DFT results

| crystal | symmetry | theory | avg. NN distance at the V site (7 neighbors) [angstrom] |
|---|---|---|---|
| Hf<sub>2</sub>VTiSi<sub>4</sub> | Pm | DFT-PBEsol | 2.622 |